With PBEsol, we obtain for MgZnGa2Al2O8 in Imm2 a transverse speed of sound in a polycrystal of 4.298 km/s and an elastic Debye temperature of 663.7 K.
Calculations on Ti3Ir3Si2Ge in P-6 with MS-PBEl yield a density of states within about 0.4 eV of the Fermi level of 0.626 states/eV per atom.
Calculations on a Ca4IrPt(001) slab in C2/c (7.8-Å-thick slab) with LDA (remark: doubtful: it includes the strain energy of another functional's geometry) yield a surface energy of 1.2 J/m2.
Calculations on the (100) surface of RbLiBr2 in Immm (4.3 Å film) with r²SCAN+D3(BJ) yield a surface energy of 0.3 J/m2.
With HISS, we obtain for ZrCo4Pd in F-43m a density of states within about 0.4 eV of the Fermi level of 0.320 states/eV per atom, a spin polarisation near the Fermi level of -6.31 % and a largest spin moment on one atom of 1.918 μB.
With PBEsol, we obtain for the neutral Ag vacancy (6-fold site) in Sr3Ag8In3 in C2/m (supercell of 28 atoms) a density of states within about 0.4 eV of the Fermi level of 0.457 states/eV per atom.
With MACE-MPA-0 (machine-learned potential), we obtain for a CaZnIn4(110) slab in Cmcm (4.3-Å-thick slab) a surface energy of 0.5 J/m2.
Calculations on a Sc5PtAu4(110) slab in P4/mmm (9.4-Å-thick slab) with vdW-DF-cx (remark: doubtful: it includes the strain energy of another functional's geometry) yield a surface energy of 1.6 J/m2.
Calculations on a Ca dopant on a Sc site in La2ScAlO6 in P21/c (1 out of 4) with HLE16 (remark: doubtful) yield a net spin moment of the cell of 1.002 μB.
Calculations on Ta3Nb3Ga2N2 in Cm with LDA yield a calculated band gap of 0.0 eV.
With optB88-vdW, we obtain for a La5Ir2(001) slab in C2/c (7.3-Å-thick slab) a work function of 2.3 eV.
Calculations on the neutral S vacancy (site 2 of 2) in Y8C3NS4 in R-3m (supercell of 32 atoms) with AM05 yield a density of states within about 0.4 eV of the Fermi level of 0.244 states/eV per atom.
With PBEsol, we obtain for a Co4Pt(110) slab in I4/m (4.0-Å-thick slab) a net moment of 1.6 μB/atom.
Calculations on a WRuB4(11-20) slab in P-6m2 (8.7-Å-thick slab) with HSE06 yield a work function of 4.8 eV.
Calculations on Ti3Al7 in C2/m with r²SCAN+rVV10 yield a calculated band gap of 0.0 eV.
Calculations on AgGaSeSO8 in Cm with PBEsol yield a mean electron mass of 0.49 m_e.